{"compound": "single Bi adatom at an A step (with a square microfacet) of Zn(0001)", "method": "transition-state theory on PBEsol with r2SCAN+rVV10's prefactor", "remark": "the same calculation in r2SCAN+rVV10 missed its lab check on barriers", "rate per path of hopping on the terrace (25 °C) [s⁻¹]": 3.2e+10}
{"compound": "CHCCCH adsorbed on Rh(100)", "method": "rev-vdW-DF2", "shortest bond from adsorbate C to surface Rh [Å]": 2.08, "C-H bond length within the adsorbate [Å]": 1.10, "longest C-C bond length within the adsorbate [Å]": 1.40}
{"compound": "one CO molecule on free-standing monolayer h-BN with a triangular 16-atom hole (ten B and six N) whose 12 rim atoms are replaced by O", "system": "the relaxed defect's two sides differ, and one is called the upper, in its physisorption well on the upper side", "method": "r2SCAN+rVV10", "shortest distance from the molecule's O to the sheet's O [Å]": 3.11, "O-C bond length in the molecule [Å]": 1.135, "largest displacement of an atom of the sheet [Å]": 0.05, "net spin moment [μB]": 0.00}
{"compound": "wurtzite aluminium nitride", "space_group": "P63mc, hexagonal", "system": "vanadium replacing Al, charge -1, spin 3/2, about C1 symmetry, nucleus: Al with 4 N at 1.84 to 1.91 Å, 3.14 Å from the atom with the most spin", "method": "DD-PBE0 on HSE06 geometries", "quadrupole coupling eQVzz/h of ²⁷Al [MHz]": -4.79, "net spin on the atom (in its Voronoi cell) [electrons]": 0.011}
{"compound": "α-cristobalite SiO2(101) surface with a single-silanol density of 4.9 nm⁻²", "system": "reaction O-W(NtBu)2(NMe2)* + O3 → O-W(NtBu)2(NMeCH2-OOOH)* (oxidant's insertion; following O-H* + W(NtBu)2(NMe2)2 → O-W(NtBu)2(NMe2)* + HNMe2; the grafted W is bonded to one O of the surface), periodic surface cell, 1.63 nm²", "method": "transition-state theory on HSE06-D3(BJ)//r2SCAN+rVV10", "remark": "not checked against measurements; a higher saddle may lie on the way; a lower path may exist; one determinant describes ozone poorly", "log10 of the rate of crossing the barrier in s⁻¹ (from the gas at 1 Torr, per free site, 100 °C)": 2.2, "log10 of the rate of crossing the barrier in s⁻¹ (from the gas at 1 Torr, per free site, 200 °C)": 2.1, "log10 of the rate of crossing the barrier in s⁻¹ (from the gas at 1 Torr, per free site, 300 °C)": 2.0, "log10 of the rate of crossing the barrier in s⁻¹ (from the gas at 1 Torr, per free site, 400 °C)": 2.0}
{"compound": "diamond cubic Si", "space_group": "Fd-3m", "system": "Ge on Si's site next to interstitial C, net spin 0 μB at charge 0 and 1 μB at charge -1", "method": "r2SCAN + one-dimensional multiphonon theory with HSE06 coupling", "remark": "near or past the s-wave limit, so it only shows fast capture; such values missed their lab check badly, and real capture can be far faster", "direct multiphonon capture cross-section at 300 K (electron capture at charge 0) [cm²]": 2.8e-13}
{"compound": "the gas-phase protolysis TiCpCl3 + CH3OH → Ti(CH3O)Cl3 + CpH", "method": "transition-state theory with Eckart tunneling on ωB97M-V//ωB97X-D3(BJ)", "remark": "this method missed its lab check on rates; part of the path wasn't followed, so the barrier may be higher", "log10 of the rate constant in cm³ molecule⁻¹ s⁻¹ (100 °C, high-pressure limit)": -29.9, "log10 of the rate constant in cm³ molecule⁻¹ s⁻¹ (200 °C, high-pressure limit)": -26.9, "log10 of the rate constant in cm³ molecule⁻¹ s⁻¹ (300 °C, high-pressure limit)": -24.9, "log10 of the rate constant in cm³ molecule⁻¹ s⁻¹ (400 °C, high-pressure limit)": -23.4}
{"compound": "borophosphosilicate glass (BPSG) with 3 B and 2 P atoms per 14 Si atoms (Si28B6P4O75 cell)", "system": "reaction Si-O + H2S → Si-SH + H-O of one molecule with one Si-O bond, single reaction site picked for a low TS: breaking bond 1.62 Å, first shell of attacked Si 4 O, first shell of leaving O 2 Si, angle at leaving atom 144°", "method": "r2SCAN on r2SCAN+rVV10 geometries", "remark": "not checked against measurements; the glass is a bond-switching model", "energy of the molecule beside the bond before it reacts (relative to the free gas and the empty glass) [eV]": 0.00}
{"compound": "clean MgO(100)", "system": "reaction MgCl2(NMe3)* + 2 H* (on O) → Mg vacancy holding 2 H + MgCl2(NMe3)(g) at a top Mg atom (originally bonded to 5 O), 1.41 nm^2 surface supercell", "method": "rev-vdW-DF2//r2SCAN+rVV10", "remark": "not checked against measurements; a state may be metastable", "desorption energy of the etch product [eV]": 2.42}
{"compound": "tetragonal (P42/nmc) Hf0.5Zr0.5O2:Gd with Gd at a cation-site fraction of 12.5% and compensating V_O at an O-site fraction of 3.12%", "system": "polar-phase (111) in-plane lattice, ε∥ = 0%, this phase in its lowest-energy epitaxial orientation, single quasirandom Hf14Zr14Gd4O62 supercell", "method": "HSE06 on r2SCAN+rVV10 geometries", "remark": "not checked against measurements; the tetragonal cell is distorted, and is tetragonal only on average; nearer to cubic than to tetragonal; 4f levels left out", "highest filled level relative to the polar Pca21 film's (aligned at the anions) [eV]": -0.03, "lowest empty level relative to the polar Pca21 film's (aligned at the anions) [eV]": 0.28}
{"compound": "held-flat layered hexagonal GaN with P on the anion site at 4.17% occupancy", "system": "σ = 0, Ga48P2N46 supercell", "method": "DFT (r2SCAN)", "remark": "not checked against measurements", "energy relative to the wurtzite phase [meV per formula unit]": 513.6}
{"compound": "amorphous InGaZnO4 with 6.9 OH/nm²", "system": "band of the O-H stretch of hydrogen-bonded OH bonded to two Zn (one mode per cell) at the reacting site after the step O-H* + O-ZnEt* → (O)2Zn* + C2H6 (earlier: ZnEt2 binds at O-H and loses Et as C2H6), supercell cross-section 1.2 nm²", "method": "rev-vdW-DF2", "remark": "not checked against measurements; one small patch, and a learned potential made the glass; the product may have lower forms", "infrared intensity (per cell, field normal to the surface) [km/mol]": 20}
{"compound": "the aqueous cleavage of the Si-Si bond of SiF3-SiH2CH3 (a cluster model of carbon-doped silicon) by F⁻", "system": "3 further explicit waters, etchant at 1 mol/L, associative path", "method": "PBE0-D3(BJ)/SMD//B3LYP-D4", "remark": "this method missed its lab check; no saddle was found, so a constrained structure stands in for it", "Gibbs energy of the first transition state relative to the separated reactants (Si-F forms, 25 °C) [kJ/mol]": 34.0}
{"compound": "aluminum-doped HfO2 in the polar Pca2_1 phase, Al on 12.5% of cation sites with compensating V_O on 3.12% of O sites", "system": "biaxially strained (-2%) (111) film, single Hf28Al4O62 SQS, coherent polarization reversal through the tetragonal structure", "method": "r2SCAN+rVV10", "remark": "not checked against measurements; a more distorted form of the stress-free polar phase is lower; the path passes a structure below both polar states; the tetragonal structure is distorted", "switching barrier [meV per formula unit]": 15.7}
{"compound": "bare Ir(111)", "system": "ordered monolayer of the thiol C12H23F3S (R-SH → RS* + ½ H2, R = 12,12,12-trifluorododecyl), 4.49 molecules per nm², 2 per cell", "method": "BEEF-vdW on rev-vdW-DF2 geometries", "remark": "not checked against measurements", "work function of the uncoated surface [eV]": 5.72}
{"compound": "reaction 6 [AlH(CH3)2]2(g) + 1/2 [ScBr3]2(g) → Al3Sc(s) + 6 Al(CH3)3(g) + 3 Al(CH3)2Br(g) + 6 H2(g)", "method": "rev-vdW-DF2", "remark": "this method missed its lab check, putting depositions too far uphill", "electronic reaction energy [eV]": 3.73, "reaction free energy with each gas at 1 bar (200 °C) [eV]": -2.45, "reaction free energy with each gas at 1 bar (300 °C) [eV]": -3.63, "reaction free energy with each gas at 1 bar (400 °C) [eV]": -4.82}